First-principles data

Task: estimate the r2SCAN+rVV10 result for Na2Ca3Br6Cl2 (R-3m).
Answer: gap slope with pressure 133 meV/GPa, theoretical gap slope with log volume -2.47 eV, theoretical least direct gap slope with log volume -2.26 eV and hydrostatic bulk modulus 18.6 GPa

Q: What does r2SCAN meta-GGA give for AgCa₂S₄Y (P2/m)?
A: The gap slope with pressure is -52.7 meV/GPa, the theoretical gap slope with log volume is 3.56 eV, the theoretical least direct gap slope with log volume is 2.69 eV and the hydrostatic bulk modulus is 67.5 GPa.